| formula | symmetry | case | theory | remark | ²⁵Mg Fermi contact term a_iso [MHz] | b(²⁵Mg) = (A∥ − a)/2 [MHz] |
|---|---|---|---|---|---|---|
| MgO | Fm-3m | N on O's site next to a vacancy of Mg, charge -2, spin 1/2, about C4v symmetry, nucleus: Mg with 5 O at 2.05 to 2.18 Å and 1 N at 2.09 Å, 2.09 Å from the atom with the most spin, mean of 4 alike | PBEsol on HSE06 geometries | the isotropic part lacks core polarization | 3.92 | -0.23 |